First-principles data

Crystal & Space group & Method & Remark & E_form [eV atom⁻¹] \\
\hline
WMoS2Se2 & #187 & r2SCAN & doubtful: it includes the strain energy of another functional's geometry & -0.8 \\
WSeTe & R3m & optB88-vdW & - & -0.3 \\
TeSi3O8 & #5 & r2SCAN & doubtful: it includes the strain energy of another functional's geometry & -2.4 \\
AuCu2In & #216 & SevenNet-l3i5 (machine-learned potential) & - & 0.0 \\
AlPb2TaO6 & #38 & SevenNet-l3i5 (machine-learned potential) & - & -2.2 \\
PbWSe4 & #10 & rSCAN & doubtful: it includes the strain energy of another functional's geometry & -0.3 \\
Sc8Se3Te & #156 & PBE+D3(BJ) & - & -0.9 \\
In2GaAlAs4 & #160 & SevenNet-l3i5 (machine-learned potential) & - & -0.3 \\